DFT results

At the SCAN level, hexagonal CrSi2 shows a computed maximum gap around the Fermi energy of 0.634 eV and a computed E_gap (HOMO-LUMO) of 0.634 eV. Measurements on it find a band gap of 0.3 eV (approximate).
At the B3PW91 level, lithium niobite (NbLiO2) shows a computed maximum gap around the Fermi energy of 2.791 eV and a computed E_gap (HOMO-LUMO) of 2.791 eV.
At the WC level, P replacing Se (P(Se)) (site 1 of 4) in Zn5CdS2Se4 in P3m1 (1 in every 12 substituted) shows a computed maximum gap around the Fermi energy of 1.108 eV and a computed E_gap (HOMO-LUMO) of 0.000 eV.
According to DFT (r2SCAN), S replacing O (S(O)) (site 7 of 8) in silver niobium oxide AgNb3O8 in Cm (1 in every 24 substituted) has a computed maximum gap around the Fermi energy of 2.140 eV and a computed E_gap (HOMO-LUMO) of 2.140 eV.
According to hybrid DFT (HSE06), a neutral native Zn interstitial (Zn(i)) in mercury zinc sulfide HgZn4S5 in I-4 (40-atom supercell) has a computed maximum gap around the Fermi energy of 1.411 eV and a computed E_gap (HOMO-LUMO) of 1.363 eV.
According to DD-r²SCANH, LaNa2SbTe4 in P2/m has a computed maximum gap around the Fermi energy of 1.483 eV and a computed E_gap (HOMO-LUMO) of 1.483 eV.
At the DFT (PBEsol) level, La substituting for Hf in cubic Hf3N4 in I-43d (1 in 12) shows a computed maximum gap around the Fermi energy of 0.943 eV and a computed E_gap (HOMO-LUMO) of 0.000 eV. Experiment gives undoped Hf3N4 (cubic Th3P4 type, I-43d) a band gap of 1.8 eV (nearly direct; spectroscopy combined with theory, soft X-ray spectroscopy).
According to hybrid DFT (HSE06), a neutral Br vacancy in RbScHgBr6 in P312 (27-atom cell) has a computed maximum gap around the Fermi energy of 1.692 eV, a computed E_gap (HOMO-LUMO) of 0.879 eV, a M_tot per cell of 1 Bohr magnetons and a maximum atom-resolved spin moment of 0.409 Bohr magnetons.
At the DFT (PBEsol) level, Li replacing Mg (Li(Mg)) in intermetallic Cs2SrMgBi2 in P-4m2 (1 in every 4 substituted) (remark: doubtful: the moment doesn't fit the electron count, so bands are partly filled on this k-mesh) shows a computed maximum gap around the Fermi energy of 0.710 eV and a computed E_gap (HOMO-LUMO) of 0.000 eV.
According to hybrid DFT (HSE06), In substituting for Ga (site 2 of 2) in CaGa4O7 in C2/c (1 in 8) has a computed maximum gap around the Fermi energy of 4.174 eV and a computed E_gap (HOMO-LUMO) of 4.174 eV.
At the HSEsol level, the tin platinum oxide SnPtO4 in I41md shows a computed maximum gap around the Fermi energy of 2.518 eV and a computed E_gap (HOMO-LUMO) of 2.518 eV.
According to hybrid DFT (HSE06), ZrTiGe2O8 in P2 has a computed maximum gap around the Fermi energy of 4.386 eV and a computed E_gap (HOMO-LUMO) of 4.386 eV.
According to DFT (PBEsol), Pb replacing Na (Pb(Na)) (next to 3 As, 1 Li and 2 Na) in cesium sodium lithium arsenide Cs2Na3LiAs2 in Pm (1 in every 12 substituted) (remark: doubtful: the moment doesn't fit the electron count, so bands are partly filled on this k-mesh) has a computed maximum gap around the Fermi energy of 0.371 eV and a computed E_gap (HOMO-LUMO) of 0.000 eV.
At the r²SCAN+rVV10 level, P substituting for Ga in Ga2S2Te in I41md (1 in 12) shows a computed maximum gap around the Fermi energy of 1.805 eV and a computed E_gap (HOMO-LUMO) of 1.805 eV.
At the r²SCAN+SOC level, c-Zr3N4 in I-43d shows a computed maximum gap around the Fermi energy of 0.976 eV and a computed E_gap (HOMO-LUMO) of 0.976 eV. Experiment gives it a band gap of 1.6 eV (cubic (c-Zr3N4)).
At the HSE06+D3(BJ) level, Bi replacing Sb (Bi(Sb)) in CdSb2Se4 in C2/m (1 in every 12 substituted) shows a computed maximum gap around the Fermi energy of 0.882 eV and a computed E_gap (HOMO-LUMO) of 0.882 eV.
At the BEEF-vdW level, C substituting for P (site 3 of 6) in In5Al2NP6 in P1 (1 in 12) shows a computed maximum gap around the Fermi energy of 0.330 eV and a computed E_gap (HOMO-LUMO) of 0.000 eV.
At the PBEsol+U level, Fe substituting for Ta (site 2 of 2) in SrTa4O11 in P6322 (1 in 8) (remark: doubtful) shows a computed maximum gap around the Fermi energy of 1.343 eV.
At the B3LYP level, Ca3MgO4 in P4/mmm shows a computed maximum gap around the Fermi energy of 5.852 eV and a computed E_gap (HOMO-LUMO) of 5.852 eV.
According to r²SCAN+D3(BJ), the cesium rubidium gallium fluoride Cs2RbGaF6 in Fm-3m has a computed maximum gap around the Fermi energy of 7.292 eV and a computed E_gap (HOMO-LUMO) of 7.292 eV.
According to SCAN+rVV10, La replacing Hf (La(Hf)) in hafnium titanium sulfide Hf3TiS8 in R-3m (1 in every 12 substituted) (remark: doubtful: the cell isn't fully relaxed) has a computed maximum gap around the Fermi energy of 0.924 eV and a computed E_gap (HOMO-LUMO) of 0.000 eV.
At the HSEsol level, Sr replacing Ba (Sr(Ba)) (14-fold site) in BaGe2P2 in P42mc (1 in every 8 substituted) shows a computed maximum gap around the Fermi energy of 1.105 eV and a computed E_gap (HOMO-LUMO) of 1.105 eV.
According to DFT (PBEsol), the lutetium zinc oxide Lu2ZnO4 in C2/m has a computed maximum gap around the Fermi energy of 2.800 eV and a computed E_gap (HOMO-LUMO) of 2.800 eV.
At the r²SCAN+SOC level, Na3Mg2BiO6 in C2/m shows a computed maximum gap around the Fermi energy of 2.773 eV and a computed E_gap (HOMO-LUMO) of 2.641 eV.